Within r²SCAN, an In atom (with a share of the trapped electrons; neighbours O at 2.13, 2.27, 2.31, 2.46 and 2.53 Å; nearest metal Ga at 2.64 Å; 1.68 Å from the defect) at an O vacancy (charge 0; the missing O was bonded to 2 In and 1 Ga; nearest metals Ga at 1.6 Å, In at 1.7 Å, In at 2.7 Å, In at 2.9 Å and Ga at 3.4 Å) in amorphous indium gallium oxide with an atomic In:Ga ratio of 1:2 (remark: such values missed their lab check, which had only other elements; a learned potential made the glass) is found to have a quadrupole coupling constant C_Q of ¹¹⁵In of -386 MHz and a η (EFG) of 0.55. Within LAK with a full core hole on r2SCAN geometries, an O atom (neighbours In at 2.14 Å (which has 5 O), In at 2.32 Å (6 O), In at 2.34 Å (6 O), In at 2.41 Å (6 O)) in amorphous In-Ga-Zn oxide (In:Ga:Zn = 3:1:1) (defect-free, quenched sample 6, 1 eV broadening, energy scale calibrated to ZnO's measured peak) (remark: such values missed their lab check; a learned potential made the glass) is found to have a photon energy at which the O K-edge absorption cross section first reaches 0.25 Mb of 530.78 eV, an E_centroid (O K-edge XAS, 528–548 eV) of 537.83 eV, an O K-edge NEXAFS peak position (1st of 2) of 533.5 eV and an energy position of oxygen K-edge XANES peak 2 of 2 of 538.6 eV. Within ωB97M-V/SMD//B3LYP-D4 with 12 explicit outer waters, the formation of [TiO(C2H4O2)2(H2O)3]²⁺ from [TiO(C2H4O2)(H2O)4]²⁺ and C2H4O2 in aqueous solution with release of H2O (ligand, in any protonation state: acetate) (remark: not checked against measurements, and ωB97M-V/SMD's mean absolute error on binding constants is 2.5 log units) is found to have a decadic logarithm of Keq at 25 °C of -1.9 and a ΔG° of reaction at 25 °C of 10.8 kJ mol⁻¹. Ga/Y co-substituted wurtzite AlN with cation-site fractions of 12.5% Ga and 12.5% Y (fully relaxed, one Al36Ga6Y6N48 SQS, lowest unconstrained polarization switching pathway found for 48 f.u.) was studied in DFT-LDA (remark: not checked against measurements), where its polarization reversal barrier equals 74.1 meV per formula unit. Within PBEsol + defect scattering theory, a pair made of a silicon-site vacancy and interstitial oxygen in RuSi (space group Pm-3m) (remark: not checked against measurements) is found to have a dilute-limit defect resistivity per at.% of 42.7 μΩ cm per at.%. Within rev-vdW-DF2, H atom transfer from adsorbed CH2CHCC to the Al-terminated Ni2Al3(10-11) surface, leaving CHCHCC* (remark: not checked against measurements) is found to have a ΔE of reaction with adsorbates at infinite separation of 0.23 eV. SiI2CH3* → SiICH3* + I* on Si-terminated HfSi(210) (b < c < a) was studied in harmonic transition-state theory on RPBE//rev-vdW-DF2, where its log10 of the forward rate coefficient in s⁻¹ at 200 °C equals 12.2, its log10 of the forward rate coefficient in s⁻¹ at 300 °C equals 12.3, its log10 of the forward rate coefficient in s⁻¹ at 400 °C equals 12.4 and its common logarithm of the rate constant of the back reaction in s⁻¹ per site, at 300 °C and unit coverages equals 10.0. An O atom (neighbours Ga at 1.89 Å (which has 5 O), Ga at 1.92 Å (5 O), Ga at 2.04 Å (5 O)) in amorphous Ga-Zn oxide (Ga:Zn = 5:1) (defect-free, quenched sample 7, 1 eV broadening, energy scale calibrated to ZnO's measured peak) was studied in LAK with a full core hole on r2SCAN geometries (remark: not checked against measurements; a learned potential made the glass), where its cross section at the 1st of 3 maxima in the O K-edge NEXAFS spectrum equals 1.31 Mb, its O K-edge XANES peak height (absolute cross section, 2nd of 3 peaks) equals 0.43 Mb and its O K-edge NEXAFS cross section at the 3rd of 3 maxima equals 0.81 Mb. A Zn atom (bonded to 4 O; to 5 O without the defect; 2.35 Å from the defect) at an O vacancy holding one H (charge -1; as H on metal; the missing O was bonded to 3 In and 1 Zn; nearest metals In at 2.0 Å, In at 2.1 Å, Zn at 2.4 Å, Zn at 3.2 Å and Zn at 3.2 Å) in amorphous In-Ga-Zn oxide (In:Ga:Zn = 2:1:3) was studied in HSE06 on r2SCAN geometries (remark: such values missed their lab check; a learned potential made the glass; it may ionize in a larger cell; metals trap two of the electrons, and in HSE06 such forms are almost never as stable as charge +1; includes a lasting rearrangement of the glass), where its ⁶⁷Zn NMR quadrupolar coupling parameter C_Q equals 18.6 MHz. A vacancy of O next to a vacancy of O in monoclinic HfO2 (space group P21/c) (on the O site with 3 Hf neighbours at a mean 2.08 Å and the O site with 3 Hf neighbours at a mean 2.08 Å, net spin 1 μB at charge +3 and 0 μB at charge +2) was studied in DD-r2SCAN (remark: the pair isn't bound at some charges; from an extrapolated curve; such barriers missed their lab check, and real ones can be far lower), where its Eb,n (classical, CC diagram, q = +3 before capture) equals 0.84 eV. Within transition-state theory on r2SCAN+rVV10 with PBEsol's prefactor, a single Ir adatom on 3% biaxially tensile-strained Pt(111) (remark: not checked against measurements; functionals disagree on its spin; the slab's magnetism may be an artefact; the prefactor is assumed, and may be tenfold off) is found to have a rate constant kex(25 °C) per path for exchange with a surface atom of 1.4 s⁻¹, a rate constant kex(100 °C) per path for exchange with a surface atom of 430 s⁻¹, a rate constant kex(250 °C) per path for exchange with a surface atom of 300000 s⁻¹ and a rate constant kex(400 °C) per path for exchange with a surface atom of 1.1e+07 s⁻¹. One impact of a neutral 50 eV Ar atom on p(2×2) buckled-dimer model of the bare Si0.5Ge0.5(100) surface (incident at 55° from the normal, on a line that passes 1.65 Å from Ge at the top and 1.99 Å from Ge 1.5 Å below the top, slab at 0 K) was studied in r2SCAN molecular dynamics (remark: one trajectory, not a mean), where its Ar projectile depth at deepest penetration (from the topmost host atom, positive downward) equals -0.49 angstrom, its closest-approach distance r_min of the projectile to any germanium atom equals 1.83 angstrom, its closest-approach distance r_min of the projectile to any silicon atom equals 1.63 angstrom, its energy of the most energetic Si recoil in the target equals 6.40 eV and its energy of the most energetic Ge recoil in the target equals 2.20 eV. Within r²SCAN, a Ga atom (with a share of the trapped electrons; neighbours O at 1.89, 1.93 and 1.94 Å; nearest metal Zn at 2.36 Å; 2.61 Å from the defect) at interstitial H (charge -1; as a hydroxyl; nearest metals Zn at 2.4 Å, Ga at 2.4 Å, Ga at 2.6 Å, Ga at 2.8 Å and Zn at 3.1 Å) in amorphous In-Ga-Zn-O (In:Ga:Zn = 1:3:6) (remark: such values missed their lab check; a learned potential made the glass; metals trap two of the electrons, and in HSE06 such forms are almost never as stable as charge +1) is found to have a C_Q(⁷¹Ga) of -26.3 MHz and a η (EFG) of 0.18. Within r2SCAN+rVV10, polar orthorhombic Hf0.5Zr0.5O2 (Pca2₁) with C on 3.12% of anion sites, charge-compensated by vacancies on 3.12% of O sites (fully relaxed, one Hf16Zr16C2O60 SQS, lowest unconstrained polarization switching pathway found for 32 f.u.) (remark: not checked against measurements) is found to have a polarization reversal barrier of 44.4 meV per formula unit. Within r2SCAN+rVV10, the reaction In-O-H* + Ti(OMe)4 → In-O-Ti(OMe)3* + MeOH (next cycle's ligand exchange; following O-H* + InMe3 → O-InMe2* + CH4 and then O-InMe2* + H2O → O-InMe(OH)* + CH4 and then O-InMe(OH)* + H2O → O-In(OH)2* + CH4; the grafted In is bonded to one O and one OH of the surface) on α-cristobalite SiO2(101) surface with 4.9 single silanol groups/nm² (in-plane supercell area of 1.63 nm²) (remark: this method missed its lab check on barriers; the starting surface has a lower form) is found to have an activation energy Ea measured from the adsorbed state of 0.95 eV, a relative energy of the TS (separated reactants = 0) of -1.17 eV, a back-reaction barrier from the surface-bound products of 0.50 eV and an overall kinetic barrier (largest E_later − E_earlier over all pairs of states, counting desorption) of 1.65 eV. Within HSE06-D3(BJ)//r2SCAN+rVV10, the reaction Hf(C2H5)3* + F* + C2H6(g) → Hf(C2H5)4* + HF(g) at a top Hf atom (originally bonded to 6 F) on amorphous HfF4 (a-HfF4) (surface area of 1.39 nm² per cell) (remark: not checked against measurements; one site of one small amorphous model) is found to have a ΔE_rxn for the ligand-uptake step of 3.51 eV. Within r2SCAN+rVV10//rev-vdW-DF2, the iridium (100) surface with adsorbed Al(CH3) (in-plane cell area 1.19 nm²) (remark: not checked against measurements) is found to have a mean energy of formation per adsorbate from Al(s), CH4(g) and H2(g) at 0.8 per nm² of -2.45 eV, a mean energy of formation per adsorbate from Al(s), CH4(g) and H2(g) at 6.7 per nm² of -2.62 eV, a mean energy of formation per adsorbate from Al(s), CH4(g) and H2(g) at 8.4 per nm² of -2.37 eV, a mean energy of formation per adsorbate from Al(s), CH4(g) and H2(g) at 9.2 per nm² of -2.20 eV and a mean energy of formation per adsorbate from Al(s), CH4(g) and H2(g) at 10.1 per nm² of -2.08 eV. Within B3LYP-D4/C-PCM, the first intermediate in the aqueous cleavage of the Si-O bond of Si(OH)3-OH by water (4 further explicit waters, in pure water, associative path; at this point: adduct) is found to have a Si-O bond distance (bond to the leaving group) of 1.779 angstrom. Within r2SCAN+rVV10, a lone Zr ad-atom on Cu(111) (remark: functionals disagree on its spin) is found to have an adatom–Cu bond length (shortest) at the most stable site of 2.46 angstrom, an adatom z coordinate at its ground-state site, with the clean surface's topmost atom at z = 0 of 1.94 angstrom, a Bader charge in the ground-state adsorption site of 1.06 e and a magnitude of the adatom's Hirshfeld magnetic moment (spin only) at the lowest-energy site of 1.34 μB. the aqueous oxidation of the Si-Sb bond of SiH2(OH)-SbH2 (a cluster model of antimony-doped silicon) by H2O2 with HCl (3 extra waters included explicitly, relative to the preassociated etchant at 1 M, multistep oxidation path) was studied in ωB97M-V/C-PCM//B3LYP-D4 (remark: this method missed its lab check; probably too high, as this functional overestimates saddles with a long O-O bond), where its ΔG_rel(TS2) vs. separated reactants, Sb-O making, Si-Sb and O-O breaking, 3 H transfers, 25 °C equals 95.6 kJ mol⁻¹. Vacancy-assisted tantalum migration in PtAl2 (space group Fm-3m) (substitutional on the Al site, paired with V_Al) was studied in r²SCAN, where its Q_Bader(Ta), lowest-energy state equals 1.52 e, its magnetic moment of Ta in the lowest-energy state equals 0 μB, its defect relaxation volume in the ground state equals -1.3 Å3, its shortest Ta-Pt distance in the lowest-energy state equals 2.53 angstrom and its shortest Ta-Al distance in the lowest-energy state equals 2.98 angstrom. Within HSE, V_O defect in the interface region of a-ZrO2 on a-Al2O3 (within a-ZrO2, 0.6 Å beyond interface 1, first shell of 3 Zr) (remark: one site in one model; shallow levels aren't counted; a lower structure may be missing) is found to have a stable defect charge at EF − EV = 0, with EV that of a-ZrO2 of 2 e and an equilibrium charge state at EF = EC in a-ZrO2 of 0.00 e. The ligand transfer F* + AlCl(CH3)2 → CH3* + AlFCl(CH3), which hands CH3 to a top In atom (originally bonded to 3 O and 3 F) on fluorinated (111) surface of cubic bixbyite In2O3, 3.4 F atoms/nm² (surface area of 1.78 nm² per cell) was studied in RPBE//r2SCAN+rVV10 (remark: not checked against measurements; the reagent may bind far more strongly at the surface's O), where its adsorption energy of the unreacted molecule (negative = exothermic) equals -1.02 eV. An O atom (of a hydroxyl; neighbours In at 2.13 Å (which has 6 O), In at 2.29 Å (5 O), In at 2.36 Å (6 O); H at 0.968 Å; 0.97 Å from the defect) at interstitial H (charge +1; as a hydroxyl; nearest metals In at 2.5 Å, In at 2.6 Å, In at 2.7 Å, In at 2.8 Å and In at 3.2 Å) in amorphous indium zinc oxide with an atomic In:Zn ratio of 5:1 was studied in r2SCAN with half a core hole (remark: such values missed their lab check; a learned potential made the glass), where its O K-edge XANES onset shift (same atom, with defect minus without) equals 1.87 eV and its O K-edge absorption centroid shift relative to the same atom without the defect equals 1.42 eV.